{"formula": "H atom transfer from adsorbed N(CH3)2 to the Si-terminated (112) surface of tetragonal MoSi2, leaving CH3NCH2*", "xc": "optB88-vdW//rev-vdW-DF2", "remark": "the same calculation in rev-vdW-DF2 missed its lab check", "transition-state energy relative to the adsorbed reactant [eV]": 1.17}
{"formula": "an isolated pair of neutral B and Cu atoms", "case": "lowest electronic state found, relative to the separate atoms", "xc": "scalar-relativistic r²SCAN", "remark": "not checked against measurements", "E_int at R = 0.1 Å [eV]": 10240.2, "E_int at R = 0.125 Å [eV]": 7123.8, "E_int at R = 0.15 Å [eV]": 5173.9, "E_int at R = 0.2 Å [eV]": 2943.8, "E_int at R = 0.25 Å [eV]": 1805.6, "E_int at R = 0.3 Å [eV]": 1181.5}
{"formula": "wurtzite GaN", "sg": "P63mc", "case": "K on Ga's site, net spin 1 μB at charge +1 and 2 μB at charge 0", "xc": "HISS", "remark": "the spin is unsure; may be a broken-symmetry spin state; this method missed its lab check", "(+/0) level relative to the valence band maximum [eV]": 1.15, "donor ionization energy (+/0) [eV]": 2.91}
{"formula": "β-Si3N4(0001) with 6.0 Si-H and 6.0 NH per nm²", "case": "reaction Si-H* + SiMe3(NMe2) → Si-NMe2* + SiHMe3 (SiMe3(NMe2) = (dimethylamino)trimethylsilane), 1.50 nm² cell", "xc": "rev-vdW-DF2//r²SCAN+rVV10", "remark": "r2SCAN+rVV10 missed its lab check on barriers", "energy barrier with respect to the adsorbed state [eV]": 2.17, "TS energy relative to separated reactants [eV]": 1.65}
{"formula": "Ca2MgPd2", "sg": "Immm", "case": "(111) top surface, current along [1-10], single crystal with fully diffuse surfaces", "xc": "r²SCAN + a Boltzmann size-effect model", "remark": "not checked against measurements; its bulk resistivity comes from a calculation that missed its lab check", "film resistivity ρ at t = 5 nm, T = 295 K [micro-ohm cm]": 22.3, "film resistivity ρ at t = 10 nm, T = 295 K [micro-ohm cm]": 14.9, "film resistivity ρ at t = 20 nm, T = 295 K [micro-ohm cm]": 10.9}
{"formula": "gas-phase reaction ZrCp2Cl2 + HF → ZrCpFCl2 + CpH", "xc": "PBE0-D3(BJ)", "remark": "not checked against measurements", "reaction enthalpy change, ΔH_rxn (298 K) [kJ/mol]": -12.6, "reaction entropy at 298 K and 1 bar [J/(mol K)]": 54}
{"formula": "polar orthorhombic (Pca21) ZrO2 with Sb on 12.5% of the cation sites and compensating vacancies on 3.12% of the O sites", "case": "stress-free, one quasi-random Zr28Sb4O62 cell, single domain, axis 1 the long one and 3 along the polarization as counted from fluorite", "xc": "LDA", "remark": "not checked against measurements", "C11 [GPa]": 315, "C22 [GPa]": 324, "C33 [GPa]": 327, "C23 [GPa]": 120, "C13 [GPa]": 112, "C12 [GPa]": 135}
{"formula": "clean W(110)", "case": "reaction [C5H4N]* + Mo(CO)6 → [C5H4N]Mo(CO)5* + CO at a full inhibitor layer of pyridine (bound by pyridine → C5H4N* + ½ H2; 4.7 per nm²), 1.48 nm² cell", "xc": "optB88-vdW//r²SCAN+rVV10", "remark": "not checked against measurements", "ΔE_rxn (separated reactants → adsorbed products) [eV]": 1.82, "energy of the separated products relative to the separated reactants [eV]": 1.98}
{"formula": "amorphous Al2O3 on amorphous SiO2", "case": "Al atom (bonded to 3 O at 1.79 to 1.88 Å and 1 Al at 2.60 Å; 1.5 Å from the defect's centre; 4.3 Å into the amorphous Al2O3 from the interface) at an O vacancy (charge -2; 4.4 Å into the amorphous Al2O3 from the interface) in a stack", "xc": "r²SCAN ΔSCF on HSE06 geometries", "remark": "atoms' shifts narrowly missed their lab check; one small model of the interface; includes a wider rearrangement of the stack; the frozen core made Al's shifts 12% off in test molecules", "core-level shift (CLS) of Al 2p from its mean binding energy inside the pristine (defect-free) amorphous Al2O3 [eV]": -2.08}
{"formula": "He + Al system (two neutral atoms in free space)", "case": "lowest electronic state found, relative to the separate atoms", "xc": "scalar-relativistic ωB97M-V", "remark": "not checked against measurements", "E_int at R = 1.2 Å [eV]": 4.569, "E_int at R = 1.3 Å [eV]": 3.197, "E_int at R = 1.4 Å [eV]": 2.307, "E_int at R = 1.5 Å [eV]": 1.708, "E_int at R = 1.6 Å [eV]": 1.288, "E_int at R = 1.8 Å [eV]": 0.750}
{"formula": "adsorption structure of BH3 on bare, non-hydroxylated α-Al2O3(0001)", "case": "coverage 0.73 per nm², intact", "xc": "ωB97M-V//r²SCAN+rVV10", "remark": "not checked against measurements", "adsorption energy referenced to half a gas-phase B2H6 molecule [eV]": -0.89}
{"formula": "amorphous InGaZnO4 of low density (5.24 g/cm³)", "case": "O atom (bonded to 1 Ga and 3 Zn; 3.09 Å from the defect) at an O vacancy (charge +2; the missing O was bonded to 1 In, 1 Ga and 1 Zn; nearest metals In at 2.2 Å, Zn at 2.7 Å, Ga at 2.8 Å, Zn at 3.0 Å and Zn at 3.2 Å)", "xc": "HSE06 on r²SCAN geometries", "remark": "such values missed their lab check; a learned potential made the glass", "oxygen-17 quadrupolar coupling C_Q [MHz]": 1.88}
{"formula": "native-oxide model for ruthenium consisting of a disordered RuO2 layer on Ru(0001) with 3.8 OH per square nanometre", "case": "reaction OH* + aniline → NHPh* + H2O, 1.57 nm² cell", "xc": "r²SCAN+rVV10", "remark": "one patch of a glass that a learned potential made", "newly formed Ru-N bond length in the product [Å]": 2.00}
{"formula": "unpassivated (010)-oriented NiSi (Pnma axes, with b the smallest lattice constant)", "case": "HfCl4 adsorbed on a full inhibitor layer of (dimethylamino)trimethylsilane (bound by SiMe3(NMe2) → SiC5H14N* + ½ H2; 0.9 per nm²), 1.13 nm² cell", "xc": "rev-vdW-DF2//r²SCAN+rVV10", "remark": "not checked against measurements; the slab has a lower form", "energy of molecular adsorption, with negative values meaning bound [eV]": -1.39}
{"formula": "C", "sg": "Fd-3m", "case": "Ti_C, charge -1, spin 1/2, about D2d symmetry, nucleus: C with 4 C at 1.53 to 1.55 Å, 4.37 Å from the atom with the most spin, mean of 8 alike", "xc": "r²SCAN on HSE06 geometries", "remark": "in a test radical the isotropic part was over 25% off the all-electron value", "isotropic ¹³C hyperfine coupling constant [MHz]": 4.45, "anisotropic ¹³C HFC A_aniso (A∥ = A_iso + 2A_aniso) [MHz]": 0.25}
{"formula": "Al3V", "sg": "I4/mmm", "case": "V on Al's site paired with one Al vacancy, D022 structure", "xc": "r2SCAN", "remark": "not checked against measurements; uses lower magnetic states in which it wasn't relaxed", "ΔVm (c axis) [Å³]": 3.6, "attempt frequency ν* along the c axis (Vineyard) [THz]": 8.1, "unstable-mode frequency (magnitude) at the saddle point for diffusion along [001] [THz]": 4.8}